1. orthorhombic Sc5Al3N8 [Pmmm]: evGW@r2SCAN calculated energy band gap 1.65 eV